Calculated properties

According to GGA-PBEsol, a 3-atom Ti cluster on bare RuAl(110) (lowest flat-lying form) has a closest Ti···Ti contact within the cluster of 3.25 Å, a nearest-neighbour distance to surface Ru of 2.14 Å, a net atomic charge summed over the cluster, Bader method of 2.27 e, a total Hirshfeld spin moment of the cluster of 0.0 μ_B and an adhesion energy relative to the free cluster frozen in its supported geometry (positive = bound) of 16.28 eV.